Simulation summary

compound, functional, remark, result
CdSSe (Se fraction 0.0625)/HgCdS (Hg fraction 0.625) heterojunction (substrate: InP(001)), HSE06 + spin-orbit coupling, -, electron barrier from the first layer into the second -0.726 eV; hole barrier from the first layer into the second -0.381 eV; theoretical first layer's gap 2.033 eV; theoretical second layer's gap 0.926 eV
AlGaAs (Al fraction 0.375)/In0.375Al0.25Ga0.375P heterojunction (substrate: GaAs(001)), HSE06 + spin-orbit coupling, -, electron barrier from the first layer into the second -0.069 eV; hole barrier from the first layer into the second 0.376 eV; theoretical first layer's gap 1.812 eV; theoretical second layer's gap 2.119 eV
In0.25Al0.75As0.3125P0.6875/Ge heterojunction (substrate: Ge(110)), HSE06 + spin-orbit coupling, this method failed a lab check: barrier for electrons, electron barrier from the first layer into the second -0.063 eV
In0.625Ga0.375As0.875P0.125/InAlAs (In fraction 0.5) heterojunction (substrate: InP(001)), HSE06 + spin-orbit coupling, -, electron barrier from the first layer into the second 0.531 eV; hole barrier from the first layer into the second 0.239 eV; theoretical first layer's gap 0.659 eV; theoretical second layer's gap 1.429 eV